In substituting for Ge (next to 6 Cu and 3 Sc) in scandium copper germanide ScCuGe (P$\bar{6}$2m, No. 189) (16.7% In-doped) was studied in LAK, where its density of states within about 0.4 eV of the Fermi energy equals 0.296 states/eV per atom.